N on O's site near the interface of SiO2 on Si3N4, 5.2 Å into the amorphous SiO2 from interface 2, at a site bonded to 2 Si by DFT (r2SCAN) (remark: one site in one model; not converged with the cell's size; the same calculation in HSE06 missed its lab check) → E(0/-1) − E_V, with E_V of amorphous Si3N4 0.18 eV
N vacancy in the vicinity of the a-Si3N4/a-Al2O3 interface, 3.1 Å deep in the a-Si3N4 layer measured from interface 2, bonded to 3 Si by hybrid DFT (HSE06) (remark: one site in one model; the glass itself may hold the carrier; not converged with the cell's size; this method missed its lab check) → E(+3/+1) − E_V, with E_V of amorphous Si3N4 0.18 eV, E_CBM(a-Si3N4) − ε(+3/+1) 4.27 eV, E(+3/+1) − E_V, with E_V of amorphous Al2O3 2.31 eV, E_CBM(a-Al2O3) − ε(+3/+1) 3.13 eV